MgCd2Zn2Se5 (R3m) / HSE03 / theoretical E_gap 1.67 eV